compound, symmetry, system, method, remark, result
activated complex through which CH4 oxidatively adds to Co(CH2CHCH2)(CO)2 in the gas phase to yield CoH(CH2CHCH2)(CH3)(CO)2, -, singlet reaction channel, ωB97X-D3(BJ), -, imaginary frequency magnitude 652 1/cm; net Hirshfeld charge on the first reactant moiety 0.06 e
zirconium, P6_3/mmc, S_Zr at the (0001) I2 stacking fault, DFT-r2SCAN, "not checked against measurements; a lower structure may be missing; may be too low, as whole planes slid", "E_seg at the site nearest the fault plane, negative for binding -0.431 eV"
interstitial O near the interface of SiO2 on Si0.75Ge0.25(001) strained to Si, -, "1.9 Å into the amorphous SiO2 from interface 1, bonded to 1 Ge + 2 Si at charge +1, bonded to 2 Si at charge -2", TASK, one site in one model; its depth differs with its charge; the same calculation in HSE06 missed its lab check, effective correlation energy U for defect charge q = 0 3.94 eV
"Si0.5Ge0.5(100)-(2×1), with one H on each dimer atom", -, "adsorbed product of the step Si-H* + ZrCp(NMe2)3 → Si-Zr(C5H5)(NMe2)2* + HNMe2, coverage 0.82 per nm²", r2SCAN on r2SCAN+rVV10 geometries, one random arrangement of the alloy; the product may have lower forms, ΔVL on adsorption with respect to the adsorbate-free substrate -0.84 eV
wurtzite AlN, P63mc, "Ge on Al's site next to Sc on Al's site, charge +1", DFT-r2SCAN, such values missed their lab check, "ΔEB(N 1s) w.r.t. perfect bulk (initial-state approx., 1 atom, 1.2 Å from defect center) 1.09 eV; ΔEB(N 1s) w.r.t. perfect bulk (initial-state approx., 1 atom, 2.4 Å from defect center) 1.44 eV; ΔEB(N 1s) w.r.t. perfect bulk (initial-state approx., 1 atom, 2.5 Å from defect center) 1.40 eV; initial-state N 1s core-level binding-energy shift relative to the perfect crystal (single atom 2.6 Å from the defect center, lower value of the 2 inequivalent sites at that distance) 0.21 eV; N 1s BE shift vs. defect-free bulk in the initial-state approximation (single atom 2.6 Å from the defect centre, higher-valued of 2 environments at this distance) 0.35 eV; ΔEB(N 1s) w.r.t. perfect bulk (initial-state approx., 1 atom, 3.3 Å from defect center) 1.32 eV"
RuTi, Pm-3m, "Cd migration by the vacancy mechanism, on Ti's site, paired with a vacancy of Ti", PBEsol on r2SCAN geometries, the same calculation in r2SCAN missed its lab check; may not be converged with the cell's size; an upper bound, extrinsic diffusion activation energy (fixed vacancy concentration) 2.93 eV
rearranged form of bare β-Si3N4(0001), -, "one impact of a neutral 50 eV Ar atom, incident along the normal, on a line that passes 0.67 Å from N 0.5 Å below the top and 1.64 Å from Si 0.9 Å below the top, slab at 0 K", RPBE on r2SCAN geometries, "not checked against measurements; one trajectory, not a mean", "ΔE from the pre-impact slab and free projectile to the relaxed slab and everything that left it, at rest 4.27 eV"
SiF3CH3* dissociation to SiF2CH3* and F* on NiSi(010) with mixed Ni/Si termination (indexed with b < a < c), -, -, optB88-vdW//rev-vdW-DF2, not checked against measurements, ΔEr (each adsorbed species calculated separately) -0.55 eV